According to DFT-r2SCAN, La2Ni3Si2 (P21/c) (remark: metallic, and in good metals electrons carry most of the heat) has a κ_e at room temperature (Wiedemann–Franz, PBEsol) of 4.4 W m⁻¹ K⁻¹, a B/G of 3.40, a longitudinal elastic wave velocity (v_l) of 4.53 km s⁻¹, a shear sound velocity of 2.08 km s⁻¹, an average elastic wave velocity v_m of 2.34 km s⁻¹, a characteristic Debye temperature Θ of 264 K and a κ_min of 0.69 W m⁻¹ K⁻¹.
According to r2SCAN+U+rVV10, ZnCr2F12 (P-1, #2) has an elastic constant C44 of 19.0 GPa, an elastic constant C55 of 20.8 GPa, an elastic constant C66 of 19.1 GPa, an elastic constant C14 of 3.1 GPa, an elastic constant C15 of -2.3 GPa and an elastic constant C16 of 1.2 GPa.
According to r2SCAN+U, MgMnV(PO4)2F2 (P-1, #2) has a d(log moment)/d(log volume) of 0.11 and a hydrostatic bulk modulus of 100 GPa.
At the DFT-r2SCAN level, V5P3 (P63/mcm, #193) shows a colour parameter L* of 81, a redness (a*) of -2, a CIELAB b* of 0.00 and a chroma C* of 2.